Calculated properties

PBEsol+DMFT gives a neutral Nb-on-Au antisite in NbCo4Au (space group F-43m) (24-atom cell) a largest screened d-shell local moment in the paramagnetic phase of 0.469 μB and a maximum short-time (τ = 0) d-shell moment of 1.759 μB. PBEsol+DMFT predicts that a neutral Pt antisite on the Pd site in FePtPd₂Ni₄ (space group Pmmm) (32-site supercell) has a largest screened d-shell local moment in the paramagnetic phase of 2.740 μB and a maximum short-time (τ = 0) d-shell moment of 2.900 μB. PBEsol+DMFT predicts that vanadium on the Si site in NiSi₂ (nickel disilicide) (space group Fm3̄m) (3.85% V substitution) has a largest screened d-shell local moment in the paramagnetic phase of 1.741 μB and a maximum short-time (τ = 0) d-shell moment of 2.489 μB. PBEsol+DMFT gives Ni₃ZnSi₂ (space group P6/mmm) a largest screened d-shell local moment in the paramagnetic phase of 0.034 μB and a maximum short-time (τ = 0) d-shell moment of 0.948 μB. PBEsol+DMFT predicts that Cr on the Zr site in Zr₂Si (dizirconium silicide) (space group I4/mcm) (6.25% Cr substitution) has a largest screened d-shell local moment in the paramagnetic phase of 1.935 μB and a maximum short-time (τ = 0) d-shell moment of 2.923 μB. PBEsol+DMFT predicts that Pt on the Ni site in MnFePdNi (space group P3m1) (25% Pt substitution) has a largest screened d-shell local moment in the paramagnetic phase of 1.126 μB and a maximum short-time (τ = 0) d-shell moment of 2.442 μB. PBEsol+DMFT gives a neutral In-on-Sc antisite in Sc3Ru2In3 (space group P31m) (24-atom cell) a largest screened d-shell local moment in the paramagnetic phase of 0.098 μB and a maximum short-time (τ = 0) d-shell moment of 1.461 μB. PBEsol+DMFT gives the (110) surface of Ba2CaRuO6 (space group Fm-3m) (8.8 Å film) (remark: not the ground state) a largest screened d-shell local moment in the paramagnetic phase of 2.295 μB and a maximum short-time (τ = 0) d-shell moment of 2.629 μB. PBEsol+DMFT gives a neutral Cr vacancy in W₂CrSe₄Te₂ (space group P3m1) (36-site supercell) a largest screened d-shell local moment in the paramagnetic phase of 2.714 μB and a maximum short-time (τ = 0) d-shell moment of 3.113 μB. PBEsol+DMFT predicts that a (110) slab of Ti₅In₄ (about 7 Å thick, with aluminum in place of the outermost indium) has a largest screened d-shell local moment in the paramagnetic phase of 0.396 μB, a maximum short-time (τ = 0) d-shell moment of 1.728 μB and a quasiparticle mass renormalisation of 1.303. PBEsol+DMFT gives a neutral Al antisite on the Ni site in Ir₂CoNiAl₄ (space group P4/mmm) (32-site supercell) a largest screened d-shell local moment in the paramagnetic phase of 0.359 μB and a maximum short-time (τ = 0) d-shell moment of 1.373 μB. PBEsol+DMFT gives Mn₃Al₂Si₃ (space group P1̄) a largest screened d-shell local moment in the paramagnetic phase of 0.742 μB and a maximum short-time (τ = 0) d-shell moment of 2.000 μB. PBEsol+DMFT gives PdAgF₄ (space group P2₁/c) a largest screened d-shell local moment in the paramagnetic phase of 1.603 μB and a maximum short-time (τ = 0) d-shell moment of 1.727 μB. PBEsol+DMFT gives FePt₃Ni₄(010) (space group Immm) (3.7 Å thick film) a largest screened d-shell local moment in the paramagnetic phase of 2.992 μB and a maximum short-time (τ = 0) d-shell moment of 3.102 μB. PBEsol+DMFT predicts that Sn on the Mn site (next to 6 Te and 1 Ti) in Mn₂TiCrTe₆ (space group R3) (1/8 substitution) has a largest screened d-shell local moment in the paramagnetic phase of 3.540 μB and a maximum short-time (τ = 0) d-shell moment of 3.692 μB. PBEsol+DMFT predicts that Cu₂MnGeTe₄ (space group Fmm2) has a largest screened d-shell local moment in the paramagnetic phase of 4.303 μB and a maximum short-time (τ = 0) d-shell moment of 4.355 μB. PBEsol+DMFT predicts that Sr₂NiTaO₆ (space group I4/m) has a largest screened d-shell local moment in the paramagnetic phase of 0.907 μB and a maximum short-time (τ = 0) d-shell moment of 1.365 μB. PBEsol+DMFT gives V substituting for Co in CsCl-type CoSi (space group Pm-3m) (1 in 16) a largest screened d-shell local moment in the paramagnetic phase of 0.400 μB and a maximum short-time (τ = 0) d-shell moment of 1.755 μB. PBEsol+DMFT gives Ti₅MnRh₄(101) (space group P4/mmm) (5.8 Å thick film) a largest screened d-shell local moment in the paramagnetic phase of 0.359 μB, a maximum short-time (τ = 0) d-shell moment of 1.974 μB and a quasiparticle mass renormalisation of 1.272. PBEsol+DMFT gives Co on the Al site in Fe₃Al (triiron aluminide) (space group Fm3̄m) (1/8 substitution) a largest screened d-shell local moment in the paramagnetic phase of 2.218 μB and a maximum short-time (τ = 0) d-shell moment of 2.539 μB. PBEsol+DMFT gives Ta₃W₄Cr (space group P4/mmm) a largest screened d-shell local moment in the paramagnetic phase of 0.062 μB, a maximum short-time (τ = 0) d-shell moment of 1.858 μB and a quasiparticle mass renormalisation of 1.027. PBEsol+DMFT predicts that Mn on the Cr site in CrPt₂Pd (space group P4/mmm) (1/8 substitution) has a largest screened d-shell local moment in the paramagnetic phase of 3.988 μB and a maximum short-time (τ = 0) d-shell moment of 4.086 μB. PBEsol+DMFT predicts that Y₂Co₂Ga (space group C2/c) has a largest screened d-shell local moment in the paramagnetic phase of 0.238 μB, a maximum short-time (τ = 0) d-shell moment of 1.451 μB and a quasiparticle mass renormalisation of 1.337. PBEsol+DMFT gives Sc₂ZrCo₃ (space group P3̄m1) a largest screened d-shell local moment in the paramagnetic phase of 0.341 μB and a maximum short-time (τ = 0) d-shell moment of 1.442 μB.